DFT results

Q: What does ωB97X-D3(BJ) give for the TS of the silylation TiCl4(g) + SiHCl3(g) → Ti(SiCl3)Cl3(g) + HCl(g) (singlet-state reaction)?
A: The Ti-Cl distance (breaking bond) is 2.47 Å, the Ti-Cl Mayer bond order (breaking bond) is 0.63, the H-Si distance (breaking bond) is 1.94 Å, the H-Si Mayer bond order (breaking bond) is 0.17, the Ti-Si distance (forming bond) is 2.73 Å and the Ti-Si Mayer bond order (forming bond) is 0.69.

Q: What does LAK give for Sc3SnC (Pm-3m) (r2SCAN structure)?
A: The product ρλ of resistivity and mean free path (constant mean free path) is 20.0 ×10⁻¹⁶ Ω m².